DFT results

Crystal, System, Method, Remark, Result
amorphous SiO2 surface bearing 4.1 OH per square nanometer, "etch step (*O)3SiF + H2(g) → (*O)2SiHF + *OH (H2 breaking the Si-O back bond), cleavage of the 1.63 Å bond of the Si initially coordinated by F at 1.58 Å and O at 1.60, 1.61 and 1.63 Å, cell area 1.45 nm²", r2SCAN+rVV10, "one patch of a glass that a learned potential made; one site of one small amorphous model; the reference surface relaxed to a lower form; the surface is metastable, as it has a lower form", Si-H distance at the transition state (a bond that the reaction forms) 1.64 Å; O-H distance at the transition state (a bond that the reaction forms) 1.18 Å; TS bond distance of the H–H bond cleaved in the reaction 1.09 Å; silicon–oxygen separation in the transition state for the bond that breaks 1.89 Å; ν_imag(TS) (lower bound) 1206 1/cm
otherwise H-covered Si(001)-2×1, "reaction Si2H5* + H* → SiH2* + SiH4(g) (elimination from an adsorbed fragment; the group's SiH3 leaves with the other site's H) at neighbouring atoms of two dimers in one row (Si-Si2H5 and Si-H), 2.36 nm² cell", r2SCAN+rVV10, -, "R(Si-H) in the transition-state geometry, new bond 1.53 Å; d(Si–Si) at the TS (bond cleaved) 2.93 Å; transition-state interatomic distance of the Si–H bond broken in the reaction 2.35 Å; lower bound on the imaginary vibrational wavenumber of the transition state 341 1/cm"